First-principles data

Experimentally, SnO2 (P42/mnm) has a thermal conductivity of 30.4 W/(m K) (328 K). When pyrite-type tin dioxide in Pa-3, No. 205 is calculated with Boltzmann equation in r²SCAN, the share of the lattice thermal conductivity that is tunnelling between modes at 300 K by the Boltzmann equation in r2SCAN is 2.00 %, the ratio of the best direction's lattice thermal conductivity to the worst's at 300 K by the Boltzmann equation in r2SCAN is 1.00, the lattice thermal conductivity in its worst direction at 300 K by the Boltzmann equation in r2SCAN is 19.98 W/(m K), the mean width of the phonons, as a share of their frequency, at 300 K by the Boltzmann equation in r2SCAN is 1.00 %, the mean lattice thermal conductivity at 300 K by the Boltzmann equation in r2SCAN is 19.98 W/(m K) and the mean lattice thermal conductivity in r2SCAN at 300 K in grains of 20 nm is 6.8 W/(m K).